Simulation summary

According to LDA, BaCaMo2O8 [I-4] has a formation energy of -2.86 eV/atom.
At the PET-OMAD-S (machine-learned potential) level, Ge1 La1 P1 Rh2 [I4mm, no. 107] shows a formation energy of -1.07 eV/atom.
According to BLYP, Cu1 Ni1 P2 Y1 [I-4m2, no. 119] has a formation energy of -0.69 eV/atom.
According to LDA, Fe3 Ni1 Zr8 [P422, no. 89] has a formation energy of -0.24 eV/atom.
According to PET-MAD-S 1.6 (machine-learned potential), Al9 Ir1 Mo2 [P312, no. 149] has a formation energy of -0.31 eV/atom.
At the r2SCAN level, Zn5CdS2Se4 [P1] shows a formation energy of -0.87 eV/atom.
At the optB88-vdW level, Al6 In1 Sb7 [R3m, no. 160] (remark: doubtful: it includes the strain energy of another functional's geometry) shows a formation energy of -0.21 eV/atom.
According to HSE06, Bi1 Cs2 Rb1 [Fm-3m, no. 225] has a formation energy of -0.33 eV/atom.
At the r2SCAN level, Ba2 Cl2 Si1 Sr1 [Immm, no. 71] (remark: doubtful: it includes the strain energy of another functional's geometry) shows a formation energy of -1.67 eV/atom.
At the r2SCAN level, Ge1 Mo2 Si1 [Pmmm, no. 47] shows a formation energy of 0.15 eV/atom.
According to r2SCAN+D3(BJ), Sc2Cl2IBr3 [P1] has a formation energy of -2.20 eV/atom.
According to r2SCAN+rVV10, Pb2 Si3 [R-3m, no. 166] has a formation energy of 0.38 eV/atom.
According to PBEsol, Mo5 Nb4 Ta2 W1 [I4/mmm, no. 139] has a formation energy of -0.14 eV/atom.
According to PET-OMat-S+D3(BJ) (machine-learned potential), As1 Ge1 Se1 [Pnna, no. 52] has a formation energy of -0.12 eV/atom.
At the r2SCAN level, CuY2S3 [P-3m1] shows a formation energy of -1.73 eV/atom.
According to PBEsol, Ni1 Pt1 W2 [Pmmm, no. 47] has a formation energy of -0.09 eV/atom.